Simulation summary

a Pca2_1 ZrO<sub>2</sub> (011) slab in vacuum (4 cation layers) (c as polar axis, F⁻ bound to the positive polar surface and F on O sites of the negative one, areal density 1 per 38 Å² each) was studied in r2SCAN+rVV10 (remark: not checked against measurements), where its ⟨M–F⟩ bond length of 2-coordinated F at the negative polar (P⁻) termination equals 2.22 Å, its average Bader charge of 2-fold cation-coordinated fluorine at the negatively polarized surface equals -0.80 e, its ⟨M–O⟩ bond length of 2-coordinated O at the negative polar (P⁻) termination equals 2.01 Å, its average Bader charge of 2-fold cation-coordinated oxygen at the negatively polarized surface equals -1.26 e, its ⟨M–O⟩ bond length of 3-coordinated O at the negative polar (P⁻) termination equals 2.13 Å and its average Bader charge of 3-fold cation-coordinated oxygen at the negatively polarized surface equals -1.31 e.
a Pca2_1 HfO<sub>2</sub> (001) slab in vacuum (2 cation layers) (polar axis [001], substitutions of 2 F for one O, 2 per side per 26 Å², surfaces named by the polarization before relaxation) was studied in r2SCAN+rVV10 (remark: not checked against measurements; the film left that phase as it relaxed, and what it became depends on the search), where its ⟨M–F⟩ bond length of 2-coordinated F at the negative polar (P⁻) termination equals 2.10 Å, its average Bader charge of 2-fold cation-coordinated fluorine at the negatively polarized surface equals -0.74 e, its ⟨M–O⟩ bond length of 3-coordinated O at the negative polar (P⁻) termination equals 2.06 Å and its average Bader charge of 3-fold cation-coordinated oxygen at the negatively polarized surface equals -1.28 e.
Within r2SCAN+rVV10, a Pca2_1 Hf<sub>0.5</sub>Zr<sub>0.5</sub>O<sub>2</sub> (111) slab in vacuum (5 cation layers) (alternating hafnium and zirconium planes, polar direction c, 1 by 2 cell of area 91 Å² in which the positive face gains 3 F⁻ and the negative face has 3 O replaced by F) (remark: not checked against measurements) is found to have a ⟨M–F⟩ bond length of 2-coordinated F at the negative polar (P⁻) termination of 2.17 Å, an average Bader charge of 2-fold cation-coordinated fluorine at the negatively polarized surface of -0.78 e, a ⟨M–O⟩ bond length of 2-coordinated O at the negative polar (P⁻) termination of 2.00 Å, an average Bader charge of 2-fold cation-coordinated oxygen at the negatively polarized surface of -1.27 e, a ⟨M–O⟩ bond length of 3-coordinated O at the negative polar (P⁻) termination of 2.15 Å and an average Bader charge of 3-fold cation-coordinated oxygen at the negatively polarized surface of -1.33 e.
Within r2SCAN+rVV10, a free-standing rock-salt (Fm-3m) MgO(110) slab with 10 cation layers (2×2 cell, with 2 × (O replaced by 2 F) on each face per 50 Å² cell) (remark: not checked against measurements) is found to have a ⟨M–F⟩ bond length of 2-coordinated surface F atoms of 1.88 Å, a mean Bader charge q<sub>B</sub> of μ_2-F at the surface of -0.86 e, a ⟨M–F⟩ bond length of 4-coordinated surface F atoms of 2.14 Å, a mean Bader charge q<sub>B</sub> of μ_4-F at the surface of -0.90 e, a ⟨M–O⟩ bond length of 4-coordinated surface O atoms of 1.95 Å and a mean Bader charge q<sub>B</sub> of μ_4-O at the surface of -1.61 e.